1. TaFe₂Pb₃O₉ (tantalum iron lead oxide) in P3̄m1, trigonal, neutral vacant Pb site (VPb) (site 2 of 2), 30-atom supercell, elemental reference states: r²SCAN (remark: doubtful) defect formation enthalpy ΔH_f 3.53 eV